Computed values

formula; space group; system; method; result
AlNbO₄; F-43m, cubic; -; r2SCAN+D3(BJ)-ATM; "lowest optical phonon frequency at Γ (imaginary shown as negative) 29.19 cm⁻¹; average high-frequency dielectric constant 2.224; polarization-averaged long-wavelength refractive index 1.491; signed birefringence (nε − nω) 0.000"
Ti₈Mo₂NiPd; I4/mmm, tetragonal; -; PET-OMat-S (machine-learned potential); lowest optical phonon frequency at Γ (imaginary shown as negative) 50.92 cm⁻¹
wolframite-type GaTaO₄; P2/c, monoclinic; +1% uniaxial strain parallel to [100]; r²SCAN; "lowest optical phonon frequency at Γ (imaginary shown as negative) 115.8 cm⁻¹; average high-frequency dielectric constant 4.627; polarization-averaged long-wavelength refractive index 2.151"
ZnGeN2; I-42d; -; HSE; lowest optical phonon frequency at Γ (imaginary shown as negative) 175.4 cm⁻¹
CaAuSb; P6₃mc, hexagonal; +1.2% uniaxial strain parallel to [1-100]; GGA-PBEsol; lowest optical phonon frequency at Γ (imaginary shown as negative) 52.08 cm⁻¹
TiAl₂Si; I4/mmm, tetragonal; in the unit cell of ZrAl₂Si; HSE; lowest optical phonon frequency at Γ (imaginary shown as negative) 164.2 cm⁻¹
BaNiSnGe₂; I4mm, tetragonal; -; MACE-MPA-0 (machine-learned potential); lowest optical phonon frequency at Γ (imaginary shown as negative) 80.72 cm⁻¹
chalcostibite CuSbS₂; -; -1.6% uniaxial strain parallel to [010]; r²SCAN; lowest optical phonon frequency at Γ (imaginary shown as negative) 36.12 cm⁻¹
WSe₃; Im-3, cubic; -; GAM; lowest optical phonon frequency at Γ (imaginary shown as negative) 57.87 cm⁻¹
InBi; P4/nmm; +1.5% shear strain between [100] and [001]; HSE; lowest optical phonon frequency at Γ (imaginary shown as negative) 41.49 cm⁻¹
SrPt₃In₂; P6/mmm, hexagonal; -; HSE; lowest optical phonon frequency at Γ (imaginary shown as negative) -51.03 cm⁻¹
CdIn₂SiO₆; R-3, rhombohedral; -; SevenNet-l3i5 (machine-learned potential); lowest optical phonon frequency at Γ (imaginary shown as negative) 93.30 cm⁻¹
CaZrB4; P6/mmm; -; HSEsol+SOC; lowest optical phonon frequency at Γ (imaginary shown as negative) 200.4 cm⁻¹
TiNbNi2Zn2; P-3m1; -; HSE; lowest optical phonon frequency at Γ (imaginary shown as negative) 99.30 cm⁻¹
CdRuPdIn; F-43m, cubic; -; r²SCAN; lowest optical phonon frequency at Γ (imaginary shown as negative) 144.2 cm⁻¹
Al6N2P2SbAs; P1; -; GGA-PBEsol; lowest optical phonon frequency at Γ (imaginary shown as negative) 79.39 cm⁻¹